Task: estimate the HISS + one-dimensional multiphonon theory with HSE06 coupling result for an interstitial H atom adjacent to a P substitutional on Si in 4H-carborundum (Si(h) site, total magnetization 1 μ_B (q = +1) and 0 μ_B (q = 0), metastable structure at q = 0) (remark: one charge is never the lowest (negative U); other routes probably dominate; such values missed their lab check badly, and real capture can be far faster).
Answer: direct multiphonon hole capture cross-section at room temperature, charge state 0 5.2e-22 cm²

Q: What does harmonic transition-state theory on rev-vdW-DF2 give for the reaction RuF2* + H* → RuF* + HF* on Al-terminated RuAl(100) (remark: this method missed its lab check on barriers; only an estimate, as no saddle converged)?
A: The log10 k_fwd (s⁻¹ per site, unit coverages) at 200 °C is -3.5, the log10 k_fwd (s⁻¹ per site, unit coverages) at 300 °C is -0.4, the log10 k_fwd (s⁻¹ per site, unit coverages) at 400 °C is 1.8 and the common logarithm of the rate constant of the back reaction in s⁻¹ per site, at 300 °C and unit coverages is 11.4.

Task: estimate the rev-vdW-DF2 result for the conversion of Ta(NH)Cl* to Ta(HCl)N* on N-terminated ε-TaN(101̄1) (remark: this method missed its lab check; only an estimate, as no saddle converged).
Answer: forward activation barrier from the adsorbed reactant 2.63 eV

Q: What does r2SCAN give for a Ga atom (neighbours O at 1.83, 1.87, 1.89 and 1.91 Å; nearest metal In at 2.79 Å; 3.52 Å from the defect) at interstitial H (charge +1; as a hydroxyl; nearest metals In at 2.7 Å, Zn at 2.8 Å, In at 2.8 Å, In at 3.1 Å and In at 3.1 Å) in melt-quenched amorphous InGaZnO₄ (quench rate 270 K/ps) (remark: such values missed their lab check; a learned potential made the glass; includes a lasting rearrangement of the glass)?
A: The ⁷¹Ga quadrupole coupling constant (C_Q) is 17.8 MHz and the EFG asymmetry parameter η is 0.43.

Task: estimate the r2SCAN ΔSCF result for an O atom (neighbours Ga at 1.86 Å (which has 4 O), In at 2.08 Å (5 O), In at 2.15 Å (6 O); 2.49 Å from the defect) at interstitial H (charge -1; as H on metal; nearest metals In at 1.8 Å, Ga at 2.0 Å, Ga at 2.6 Å, Zn at 2.8 Å and In at 3.4 Å) in amorphous multicomponent oxide with In, Ga and Zn cations in a mole ratio of 5:1:3 (remark: not checked against measurements; a learned potential made the glass; usually not the lowest form at this charge; without the cell's charged background, about 0.2 eV higher per unit of positive charge).
Answer: O 1s core-level binding energy shift relative to the O average in the defect-free film -0.39 eV

Task: estimate the r2SCAN on r2SCAN+rVV10 geometries result for Ge in place of Al at the 180° domain wall on (21-30) in wurtzite AlN (an IDB* with a kink every 2½ cells, whose step moves those kinks, charge +1, one defect per 82 Å² of wall) (remark: not checked against measurements).
Answer: barrier to domain-wall motion in the defect-free reference, same wall area 1.027 eV

Task: estimate the harmonic transition-state theory on rev-vdW-DF2 result for cleavage of hydrogen from surface-bound CH₃C(C)CH₃, with CH₃C(C)CH₂ and H both staying adsorbed, on Al₃Ti(110) terminated by aluminum (remark: this method missed its lab check on barriers).
Answer: decadic logarithm of the forward rate coefficient in s⁻¹ at 200 °C 2.4, decadic logarithm of the forward rate coefficient in s⁻¹ at 300 °C 4.3, decadic logarithm of the forward rate coefficient in s⁻¹ at 400 °C 5.6 and common logarithm of the rate constant of the back reaction in s⁻¹ per site, at 300 °C and unit coverages 6.4

Q: What does r2SCAN give for F on O's site next to interstitial H in monoclinic ZrO2 [P21/c] (charge 0, at a 3-fold site of O, C1 symmetry, local vibrational mode: the highest of 3)?
A: The harmonic vibrational wavenumber is 1378 cm^-1, the harmonic frequency calculated in the 72-atom host supercell with one k-point is 1361 cm^-1 and the harmonic frequency with the defect's H replaced by D is 991 cm^-1.

Task: estimate the PBEsol ΔSCF on r2SCAN+rVV10 geometries result for a surface O atom (bonded to H and Si, and to Al of the adsorbate; donating an H bond to O; 0.1 Å below the adsorbate-free surface's top heavy atom) beside intact adsorbed AlMe2Cl on am-SiO₂ with a surface OH concentration of 4.1 per nm² (surface concentration Γ = 0.69 nm⁻²) (remark: its lab check passed, but had no case like this; one small patch, and a learned potential made the glass; the surface is metastable, as it has a lower form).
Answer: O 1s XPS peak position on a binding-energy scale zeroed at the adsorbate-free surface's vacuum level and calibrated with one measured line 538.90 eV and O 1s CLS relative to the substrate component 0.74 eV

Task: estimate the DLPNO-CCSD(T)/CBS//B3LYP-D4 plus ωB97M-V/SMD solvation result for the aqueous cleavage of the Si-C bond of Si(OH)3-CH2NH2 (a cluster model of a low-k film, as made or after a plasma) by HF (extra explicit waters: 3, etchant: 1 M, mechanism: associative) (remark: this method missed its lab check).
Answer: ΔG of the reactant complex vs. separated reactants (25 °C) -29.7 kJ mol⁻¹, G(TS1) − G(separated reactants) for Si–F formation at 25 °C -4.5 kJ mol⁻¹, Gibbs free energy of the intermediate (adduct) relative to the separated reactants at 25 °C -25.8 kJ mol⁻¹, Gibbs free energy of TS2 (Si–C bond cleavage with H transfer) relative to the separated reactants at 25 °C 78.2 kJ mol⁻¹ and ΔG(separated reactants → product complex) at 25 °C -130.9 kJ mol⁻¹

Q: What does r2SCAN on r2SCAN+rVV10 geometries give for a t-Hf₀.₅Zr₀.₅O₂ (001) slab in vacuum (P42/nmc, 2 cation layers) (cations ordered in alternating Hf and Zr planes, 2 H₂O added to each face of the 26 Å² surface cell, Miller indices for a 3.6 × 3.6 × 5.2 Å cell) (remark: the same calculation in r2SCAN+rVV10 missed its lab check; the film left that phase as it relaxed, and what it became depends on the search; the bare film was held to its symmetry)?
A: The [E(slab + n H₂O) − E(bare slab) − n E(H₂O)]/n is -1.225 eV.

Task: estimate the PBEsol result for the band of the bend of SiH bonded to Cl and two Si (the higher in wavenumber of 2 such; one mode per cell) at the reacting site before the step Cl* + H* → HCl(g) (with both atoms from the first of two neighbouring top atoms that aren't dimerised (SiH-Cl and GeH-H); each site atom also has an outer H) on otherwise H-terminated Si(001)-2×1 (cell area 2.4 nm²) (remark: not checked against measurements).
Answer: per-cell infrared absorption intensity for light polarized normal to the surface 13 km/mol